First-principles data

[r2SCAN on HSE06 geometries] monoclinic zirconium dioxide, La incorporated on the Zr sublattice paired with an O-site vacancy (La_Zr–V_O), charge -2, spin 1/2, on the O site with 3 Zr at a mean 2.09 Å, about C1 symmetry, nucleus: O with 4 Zr at 2.11 to 2.46 Å, 2.46 Å from the atom with the most spin: oxygen-17 quadrupole coupling constant (QCC) = -0.89 MHz, atomic spin population (Voronoi partitioning) = 0.011 electrons
[r2SCAN on HSE06 geometries] beta-gallium(III) oxide, Ca incorporated on the Ga sublattice (Ca_Ga), charge +1, spin 1, on the Ga site with 6 O at a mean 2.00 Å, about C1 symmetry, nucleus: O with 3 Ga at 1.91 to 2.06 Å, 4.92 Å from the atom with the most spin: oxygen-17 quadrupole coupling constant (QCC) = -2.03 MHz, atomic spin population (Voronoi partitioning) = 0.372 electrons
[r2SCAN on HSE06 geometries] low quartz (silica), B incorporated on the Si sublattice paired with Na at an interstitial site (B_Si–Naᵢ), charge -1, spin 1/2, about C1 symmetry, nucleus: O with 2 Si at 1.60 to 1.72 Å and 1 Na at 2.16 Å, 1.72 Å from the atom with the most spin (remark: this charge is never the stable one): oxygen-17 quadrupole coupling constant (QCC) = -5.45 MHz, atomic spin population (Voronoi partitioning) = 0.011 electrons
[r2SCAN on HSE06 geometries] alpha-Al2O3 (R-3c), La on Al's site next to interstitial Cu, charge 0, spin 1/2, about C1 symmetry, nucleus: O with 3 Al at 1.77 to 1.87 Å and 1 La at 2.18 Å, 2.38 Å from the atom with the most spin (remark: this charge is never the stable one): oxygen-17 quadrupole coupling constant (QCC) = 3.37 MHz, atomic spin population (Voronoi partitioning) = 0.078 electrons
[r2SCAN on HSE06 geometries] HfZrO4 (Pc), F on O's site next to Ti on Hf's site, polar orthorhombic phase, Hf and Zr in alternate (001) planes, charge +2, spin 1/2, on the O site with 1 Hf and 2 Zr at a mean 2.11 Å, about C1 symmetry, nucleus: O with 1 Ti at 1.88 Å, 1 Zr at 2.28 Å and 1 Hf at 2.53 Å, 2.22 Å from the atom with the most spin: oxygen-17 quadrupole coupling constant (QCC) = -5.35 MHz, atomic spin population (Voronoi partitioning) = 0.395 electrons
[PBEsol on HSE06 geometries] monoclinic hafnia (P2₁/c), W incorporated on the Hf sublattice paired with the O self-interstitial (W_Hf–Oᵢ), charge +1, spin 1/2, about C1 symmetry, nucleus: O with 3 Hf at 2.03 to 2.17 Å, 2.58 Å from the atom with the most spin (remark: this charge is never the stable one; the sign means little, as η is near 1): oxygen-17 quadrupole coupling constant (QCC) = 0.55 MHz
[DD-PBE0 on HSE06 geometries] cubic Y2O3 (Ia-3), F on O's site next to F on O's site, charge -1, spin 1/2, about C1 symmetry, nucleus: O with 4 Y at 2.22 to 2.28 Å, 3.97 Å from the atom with the most spin (remark: the sign means little, as η is near 1): oxygen-17 quadrupole coupling constant (QCC) = -0.82 MHz